Ba2YNbO6 in Fm-3m, #225 by r²SCAN => bulk modulus 148 GPa